First-principles data

PBEsol on HSE06 geometries run on monoclinic ZrO2 [P21/c], Ge on Zr's site next to Ge on Zr's site, charge +1, spin 1/2, about Ci symmetry, nucleus: Zr with 7 O at 2.01 to 2.31 Å, 2.26 Å from the atom with the most spin, mean of 2 alike finished: quadrupole coupling eQVzz/h of ⁹¹Zr = -34.5 MHz, net spin on the atom (in its Voronoi cell) = 0.000 electrons
DD-PBE0 on HSE06 geometries run on ZrHfO4 [Pc], defect pair of H at an interstitial site and a La-for-Zr substitution, polar orthorhombic phase, Hf and Zr in alternate (001) planes, charge -1, spin 1/2, about C1 symmetry, nucleus: Zr with 7 O at 2.08 to 2.21 Å, 3.29 Å from the atom with the most spin (remark: not checked against measurements; this charge is never the stable one; the sign means little, as η is near 1) finished: quadrupole coupling eQVzz/h of ⁹¹Zr = -11.4 MHz